First-principles data

Task: estimate the ωB97M-V/C-PCM//B3LYP-D4 result for the aqueous cleavage of the Si-Si bond of SiH(SiH3)2-SiH3 (a cluster model of silicon) by F⁻ with NH4⁺ (3 further explicit waters, etchant at 1 mol/L, its parts already together, associative path) (remark: this method missed its lab check).
Answer: Gibbs energy of the reactant complex relative to the separated reactants (25 °C) 32.4 kJ/mol, Gibbs energy of the first transition state relative to the separated reactants (Si-F forms, 25 °C) 71.0 kJ/mol, Gibbs energy of the first intermediate relative to the separated reactants (adduct, 25 °C) 61.1 kJ/mol, Gibbs energy of the second transition state relative to the separated reactants (Si-O forms and Si-Si breaks, 25 °C) 119.5 kJ/mol, Gibbs energy of the second intermediate relative to the separated reactants (with the bond broken and a new group on the center, 25 °C) 113.0 kJ/mol and Gibbs energy of the third transition state relative to the separated reactants (H transfer, 25 °C) 112.7 kJ/mol

Task: estimate the LC-ωPBE-D3(BJ)/SMD//B3LYP-D4 result for the aqueous oxidation of the Ge-Si bond of GeH2(OH)-SiH3 (a cluster model of SiGe) by H2O2 (3 further explicit waters, etchant at 1 mol/L, multistep oxidation) (remark: this method missed its lab check).
Answer: Gibbs energy of the reactant complex relative to the separated reactants (25 °C) 24.1 kJ/mol, Gibbs energy of the first transition state relative to the separated reactants (Si-O forms and 2 H transfers, 25 °C) 86.8 kJ/mol, Gibbs energy of the intermediate relative to the separated reactants (with the bond whole, 25 °C) 78.4 kJ/mol, Gibbs energy of the second transition state relative to the separated reactants (Ge-O forms, Ge-Si breaks, O-O breaks and 2 H transfers, 25 °C) 125.0 kJ/mol and Gibbs energy of the product complex relative to the separated reactants (25 °C) -425.2 kJ/mol